{"formula": "C8H20Cl2N2O3Pt", "sg": "P-1", "xc": "r2SCAN+rVV10 shifted to the HSE06 gap", "n(589 nm) at 14° from c": 1.74, "refractive index for 589 nm light polarised at an angle of 11° to the b-axis": 1.78, "n (λ = 589 nm, E at 18° to a)": 1.80}
{"formula": "C26H24Cd2N6O14", "sg": "P-1", "xc": "r2SCAN+rVV10 shifted to the HSE06 gap", "n(589 nm) at 48° from c": 1.50, "n (λ = 589 nm, E at 52° to a)": 1.88, "n(589 nm) at 46° from c": 1.89}